Simulation summary

## Cu2GaInTe4 (I-42m, No. 121)
PBEsol+D3(BJ) results
formation energy: -0.15 eV/atom

## AuBa2N (R-3m, No. 166)
PET-OMat-S (machine-learned potential) results
formation energy: -0.55 eV/atom